Simulation summary

crystal & space group & system & theory & remark & result \\
\hline
amorphous oxide with a metal composition of In:Ga:Zn = 5:1:3 & - & Zn atom (bonded to 4 O; to 5 O without the defect; 3.64 Å from the defect) at an O vacancy (charge +2; the missing O was bonded to 1 In, 1 Ga and 1 Zn; nearest metals Ga at 1.8 Å, Zn at 2.1 Å, In at 2.4 Å, Zn at 3.3 Å and In at 3.4 Å) & r2SCAN meta-GGA & such values missed their lab check; a learned potential made the glass & quadrupole coupling C_Q of ⁶⁷Zn 25.4 MHz; field-gradient asymmetry η 0.08 \\
amorphous ternary oxide containing gallium and zinc in a mole ratio of 5 to 1 & - & Ga atom (bonded to 4 O; 3.61 Å from the defect) at interstitial H (charge -1; as H on metal; nearest metals Zn at 1.6 Å, Ga at 1.7 Å, Ga at 3.0 Å, Ga at 3.1 Å and Ga at 3.6 Å) & LAK on r²SCAN geometries & such values missed their lab check; a learned potential made the glass; usually not the lowest form at this charge & quadrupole coupling C_Q of ⁷¹Ga -25.3 MHz \\
TaN & P-6m2 & Pt on the Ta site (Pt$_{\mathrm{Ta}}$) & optB86b-vdW on r²SCAN geometries & not checked against measurements & solution energy (against bulk Pt and bulk Ta) 4.66 eV \\
Al(dmap)(CH3) adsorbed on Al/Ni-terminated NiAl(110) precovered with 3.2 Al(CH3) per nm² & - & 0.94 nm² cell, dmap: 1-dimethylamino-2-propoxide & rev-vdW-DF2 & - & C-O bond length within the adsorbate 1.44 Å; Al-N bond length within the adsorbate 2.16 Å; longest C-N bond length within the adsorbate 1.49 Å \\
Si(110), with one H on each top Si atom & - & etch step (*Si)(*SiH)2SiH → the surface without it + SiH2(g) (SiH2 leaving, with its neighbour's H), 1.25 nm² cell & r²SCAN+rVV10 & for the first to leave a perfect terrace & change in the cell's outward dipole (after the step, with any gaseous product gone, from the surface before the step) 0.01 e Å \\
4H-SiC & P6$_3$mc & B–Ge defect pair (B$_{\mathrm{Si}}$–Ge$_{\mathrm{Si}}$), 4H polytype, charge 0, spin 1/2, on the hexagonal site of Si and the hexagonal site of Si, about C1 symmetry, nucleus: Si with 4 C at 1.86 to 1.89 Å, 1.86 Å from the atom with the most spin, the lower in isotropic coupling's size of 2 such & HSE06 hybrid DFT & - & net spin on the atom (in its Voronoi cell) 0.005 electrons; net s spin on the atom (in its PAW sphere) -0.003 electrons; net p spin on the atom (in its PAW sphere) -0.007 electrons; net d spin on the atom (in its PAW sphere) 0.009 electrons \\
gas-phase dissociative electron attachment e⁻ + VCl3(NMe2) → VCl2(NMe2)⁻ + Cl & - & - & CCSD(T)//ωB97X-D3(BJ) & not checked against measurements; some of this molecule's thresholds have a large triples correction; spin-contaminated & thermochemical threshold energy at 0 K 1.78 eV \\
Cl:Si$_{0.5}$Ge$_{0.5}$(100)-(2×1) with both atoms of every dimer singly Cl-terminated & - & C atom (in C4H10Ga; bonded to 3 H and C; one of 2 alike) of reacted GaEt3 (split into C4H10ClGa (with Cl from the slab, on Cl) and C2H5 (on Ge)), adsorbate coverage of 0.82 per nm² & PBEsol ΔSCF on r²SCAN+rVV10 geometries & not checked against measurements; one random arrangement of the alloy; other products may be lower & core-level C 1s binding-energy shift (relative to C bonded to 3 H and C in gaseous GaEt3) -0.31 eV \\
one Sb adatom at the triangular-microfaceted B step of the Ag(111) surface & - & - & transition-state theory on r²SCAN+rVV10 & this method missed its lab check on barriers; the prefactor is assumed, and may be tenfold off; only a scale, as the barrier is under 3 kT & rate per path of descending the step by exchange (100 °C) 1.4e+11 s⁻¹; rate per path of descending the step by exchange (250 °C) 3e+11 s⁻¹; rate per path of descending the step by exchange (400 °C) 4.4e+11 s⁻¹ \\
ZnF$_2$(110) with a single ZnF$_2$ unit added & - & reaction Zn* + F* + CH3OH(g) → Zn(OCH3)* + HF(g) at the added Zn atom (originally bonded to 5 F), surface unit cell of 1.65 nm² & HSE06-D3(BJ)//r²SCAN+rVV10 & not checked against measurements & reaction energy of the ligand's uptake 0.08 eV \\
monoclinic HfO$_2$ & - & Nb–H defect pair (Nb$_{\mathrm{Hf}}$–H$_{\mathrm{i}}$), charge +1, spin 1/2, about C1 symmetry, nucleus: Nb with 7 O at 2.05 to 2.20 Å and 1 H at 2.33 Å, part of the defect and with the most spin & PBEsol on HSE06 geometries & transition-metal guests' couplings missed their lab check; the orbital term is left out, and may be large & axial ⁹³Nb hyperfine coupling b (A∥ = a + 2b) -92.5 MHz \\
transition structure for formation of SiBrCl$_3$ and BHBr$_2$ via gas-phase ligand exchange of SiHCl$_3$ with BBr$_3$ & - & reaction path with 2S+1 = 1 & ωB97X-D3(BJ) & - & Si-H distance (breaking bond) 1.66 Å; Si-H Mayer bond order (breaking bond) 0.46; B-Br distance (breaking bond) 2.04 Å; B-Br Mayer bond order (breaking bond) 0.90; Si-Br distance (forming bond) 2.53 Å; Si-Br Mayer bond order (forming bond) 0.58 \\
Ge–H bond oxidation in Ge(GeH$_3$)$_2$(OH)-H (Ge cluster model) by aqueous HO$_2$⁻ & - & one-step oxidation, [etchant] = 1 M, 3 extra explicit H2O & LC-ωPBE-D3(BJ)/SMD//B3LYP-D4 & this method missed its lab check & Gibbs energy of the transition state relative to the separated reactants (Ge-O forms, H-O forms, Ge-H breaks, O-O breaks and H transfer, 25 °C) 141.2 kJ/mol \\
the gas-phase protolysis TaBr5 + CH3CH(CH3)OH → Ta(CH3CH(CH3)O)Br4 + HBr & - & - & PW6B95-D3(BJ)//ωB97X-D3(BJ) & the same calculation in ωB97M-V missed its lab check on activation energies & activation enthalpy at 298 K (from separated reactants, singlet path) -14.5 kJ/mol \\
bare rutile SnO2(110) & - & reaction Hf(NMe2)4 → Hf(NMe2)3* + NMe2* (dissociative adsorption), 1.29 nm² cell & RPBE//r²SCAN+rVV10 & r2SCAN+rVV10 missed its lab check on barriers; a higher saddle may lie on the way; an electron probably moves on adsorption; charge probably enters the slab's conduction band, so it's sensitive to the k-mesh and method; its electronic state is in doubt; sensitive to the slab's thickness; the saddle covers only a later part of the step; the surface has already gained unpaired spins & activation barrier (from the adsorbed state) 0.07 eV \\
O$_2$ adsorbed on fluorinated MgO(111) with 13.1 bridging F per nm² & - & molecular adsorption, coverage 1.09 nm⁻² & ωB97M-V//r²SCAN+rVV10 & not checked against measurements & adsorption energy (negative if bound) -0.10 eV \\
Cu & Fm-3m & atomic I_ads on the (111) face, unreconstructed stepped (332), B-step geometry (close-packed, triangular microfacet), terraces of 11.7 Å, I adsorbed at the step at one per 7.6 Å, bonded Cu: 1 at the step edge, 1 on the terrace & DFT (PBEsol) & not checked against measurements; on a coarse k-mesh; may be a saddle & energy above its best site at the step 0.24 eV \\
amorphous ternary oxide containing gallium and zinc in a mole ratio of 2 to 1 & - & O atom (bonded to 2 Ga and 1 Zn; 3.90 Å from the defect) at interstitial H (charge -1; as a hydroxyl; nearest metals Ga at 2.4 Å, Zn at 2.6 Å, Zn at 2.7 Å, Zn at 3.1 Å and Ga at 3.2 Å) & LAK on r²SCAN geometries & such values missed their lab check; a learned potential made the glass; metals trap two of the electrons; the sign means little, as η is near 1 & quadrupole coupling C_Q of ¹⁷O 4.95 MHz \\
P substituting for Si at the coincidence interface of Si-terminated NiSi2(111) with Ti-terminated TiN(111) & - & substituting for Si 2.6 Å from the interface plane, one solute atom per 0.88 nm², matched at 7:12 surface cells, rotated by 10.9°, TiN strained by -2.8% and -2.8% & r2SCAN meta-GGA & not checked against measurements; an idealized interface, with no sites tried inside the TiN & segregation energy from a substitutional site in bulk NiSi2 (negative if bound) -0.03 eV \\
reaction Rh(CH2CHCHCH2)(Cp)* → Rh(CH2CHCHCH2)* + (Cp)* on Rh(111) precovered with 12.7 H per nm² & - & 1.57 nm² surface supercell & harmonic transition-state theory on RPBE//rev-vdW-DF2 & may be too fast, as any rise to the separated fragments isn't counted & log10 of the reaction probability per collision from the gas (300 °C, if the layer doesn't block it) -9.6 \\
clean β2(2×4)-reconstructed InAs(001) & - & reaction Zn(CH3)2(g) → ZnCH3* + CH3* (dissociative adsorption; ZnCH3 goes to the As atom and CH3 to the In atom) at a threefold atom at the trench's edge and the dimer atom that it bears (bare In and bare As), surface cell area 2.96 nm² & RPBE//r²SCAN+rVV10 & not checked against measurements & adsorption energy before reaction (negative if bound) 0.34 eV; reaction energy (from the separated reactants to the product) -0.34 eV \\
NH$_2$ adsorbate on a bare m-ZrO$_2$(001) slab & - & molecular adsorption, coverage 0.93 nm⁻² & r²SCAN+rVV10 & the surface is metastable, as it has a lower form & deformation energy of the surface 0.53 eV; deformation energy of the adsorbate 0.03 eV; interaction energy of the deformed adsorbate and surface -2.21 eV; nonlocal dispersion term of the adsorption energy -0.16 eV; zero-point energy change on adsorption 0.17 eV; highest harmonic wavenumber of the adsorbate 3557 cm-1 \\
GaAs & - & Mg–vacancy defect pair (Mg$_{\mathrm{Ga}}$–V$_{\mathrm{As}}$), charge +1, spin 1/2, about C3v symmetry, nucleus: As with 4 Ga at 2.43 to 2.49 Å, 2.43 Å from the atom with the most spin, mean of 3 alike & PBEsol on HSE06 geometries & this charge is never the stable one; not fully relaxed; the isotropic part lacks core polarization; in a test radical the isotropic part was over 25% off the all-electron value & isotropic ⁷⁵As hyperfine coupling a -1.64 MHz; axial ⁷⁵As hyperfine coupling b (A∥ = a + 2b) 5.69 MHz \\
(0001) face of β-Si$_3$N$_4$ carrying 6.0 Si–H and 6.0 NH per nm² & - & etch step (*N)2(*NH)SiH + HF(g) + HF(g) → (*N)2SiHF···*NH2 + HF(g) (HF adding across the Si-N back bond (to *NH), with a second HF as the proton's relay), 1.50 nm² supercell & RPBE//r²SCAN+rVV10 & r2SCAN+rVV10 missed its lab check on barriers & activation barrier (from the adsorbed state) 0.80 eV; transition-state energy (relative to the separated reactants) 0.27 eV; reverse barrier (from the adsorbed products) 0.09 eV; overall barrier (largest rise from any state to a later one, desorption included) 0.95 eV \\
clean (0001) surface of cobalt & - & C atom (bonded to H and 2 C) of intact adsorbed PhSH, adsorbate coverage of 1.19 per nm² & RPBE ΔSCF on r²SCAN+rVV10 geometries & its lab check passed, but had no case like this; at best metastable, as a reacted form is lower & core-level C 1s binding energy (from the Fermi level, calibrated to one measured line) 284.67 eV \\
ZrSiO4 & I41/amd & Al on Si's site, charge 0, spin 1/2, about Cs symmetry, nucleus: Zr with 8 O at 2.10 to 2.36 Å, 2.36 Å from the atom with the most spin & HSE06 hybrid DFT & a lower, rearranged state exists; the isotropic part is numerically unsure by about 3 MHz; the isotropic part lacks core polarization & principal ⁹¹Zr hyperfine value (smallest in size) 5.67 MHz; principal ⁹¹Zr hyperfine value (middle in size) 5.92 MHz; principal ⁹¹Zr hyperfine value (largest in size) 6.83 MHz \\
bare Al(111) & - & surface Al atom (bonded to 6 Al, and to C of the adsorbate; 0.6 Å above the adsorbate-free surface's top heavy atom) beside the adsorbed product of the step AlMe2(OiPr) → AlMe(OiPr)* + Me*, coverage 0.91 per nm² & RPBE ΔSCF on r²SCAN+rVV10 geometries & its lab check passed, but had no case like this; the product may have lower forms & core-level Al 2p3/2 binding energy (from the Fermi level, calibrated to one measured line) 72.60 eV; core-level Al 2p3/2 binding-energy shift (relative to the substrate's own line) -0.05 eV \\
wurtzite GaN & P63mc & P on N's site next to a vacancy of N, net spin 0 μB at charge +3 and 1 μB at charge +2 & HSE06 hybrid DFT & one charge is never the lowest (negative U); from an extrapolated curve; such barriers missed their lab check, and real ones can be far lower & classical capture barrier from the configuration-coordinate curves (electron capture at charge +3) 1.01 eV \\
zinc-blende ZnSe & F-43m & Li on Zn's site next to interstitial H, charge 0, C3v symmetry, local vibrational mode: the 2nd highest of 3, 2-fold degenerate & HSE06 at r²SCAN's lattice & the cell may be too small & harmonic wavenumber (64-site cell, one k-point) 475 cm-1 \\
alpha-Al$_2$O$_3$ & - & N–vacancy defect pair (N$_{\mathrm{O}}$–V$_{\mathrm{Al}}$), charge -3, C1 symmetry, local vibrational mode: the only one & r2SCAN meta-GGA & its lab check passed, but had no case like this; may lie within the host's longitudinal optical band & harmonic wavenumber 926 cm-1; harmonic wavenumber (¹⁵N in place of ¹⁴N at the defect's N) 905 cm-1 \\
clean Mo(110) + 1.2 Cl/nm² & - & recoil ejection of MoCl from the surface, outward-normal kick to the whole MoCl group incl. shared ligands, 10 Mo-Mo and 2 Cl-Mo bonds to the surface, Mo 1.92 Å below the highest atom, 0.84 nm² cell, 0 K, single trajectory at 9.083 eV recoil & r²SCAN molecular dynamics & - & rise of the MoCl (at 15.28 fs) 0.55 Å; rise of the MoCl (at 31.53 fs) 1.07 Å; rise of the MoCl (at 46.52 fs) 1.51 Å; rise of the MoCl (at 66.53 fs) 2.02 Å; rise of the MoCl (at 90.99 fs) 2.55 Å; rise of the MoCl (at 116.7 fs) 3.01 Å \\
elementary step AlCl3* → AlCl2* + Cl* on the Al termination of Al3Ta(110) at 5.7 nm⁻² I precoverage & - & 1.4 nm² cell & harmonic transition-state theory on r²SCAN+rVV10//rev-vdW-DF2 & the same calculation in rev-vdW-DF2 missed its lab check on clean surfaces' barriers; any barrier to entering the layer is left out; may be too fast, as any rise to the separated fragments isn't counted & log10 of the reaction probability per collision from the gas (300 °C, if the layer doesn't block it) -0.2 \\